First-principles data

According to DFT-r2SCAN, SrCaAgBi in F-43m, cubic has a calculated gap between filled and empty levels of 0.164 eV.

At the DFT-PBEsol level, the (100) surface of ScZrTe in P4/nmm (12.2 Å film) shows a density of states within about 0.2 eV of the Fermi level of 0.852 states/eV per atom.

According to DFT (LDA), the (010) surface of Cs2AgVS4 in Fddd (17.4 Å film) has an electron affinity of 3.77 eV.

At the DFT-r2SCAN level, the (100) surface plane of U2SbN2 in I4/mmm, tetragonal (7.6 Å thick) (remark: doubtful) shows a work function of 3.38 eV.

According to DFT-PBEsol, Na2HgSnSe4 in I-4, tetragonal has a bulk modulus of 24 GPa.

According to DFT-r2SCAN, Y7PbN8 in Fmmm, orthorhombic (dopants on nearby sites) has a shortest distance between the two Pb atoms of 3.567 Å.

According to rev-vdW-DF2, Cu3AgBr2Cl6 in Cm has a volume of 23.1 Å³ per atom.

According to SevenNet-l3i5+D3(BJ) (machine-learned potential), the (010) surface plane of Ag2HgSnS3Te in Cm, monoclinic (16.3 Å thick) has a surface energy of 0.42 J/m².